| compound | system | theory | remark | result |
|---|---|---|---|---|
| polar Pca2₁ phase of ZrO2 with 3.12 cat.% Si and 3.12 cat.% Sn | stress-free, one quasi-random Zr30SiSnO64 cell | r2SCAN+rVV10 | - | mean BEC of Si 4.38 e; mean BEC of Zr 5.35 e; mean BEC of Sn 4.55 e; mean BEC of O -2.65 e |
| tetragonal (P42/nmc) Hf0.75Zr0.25O2 doped with 3.12 at.% Si (cation basis) | stress-free, one quasi-random Hf23Zr8SiO64 cell | r2SCAN+rVV10 | the tetragonal cell is distorted, and is tetragonal only on average; the atoms moved further after the cell was relaxed, which leaves some stress | mean BEC of Si 3.85 e; mean BEC of Hf 5.25 e; mean BEC of Zr 5.34 e; mean BEC of O -2.61 e |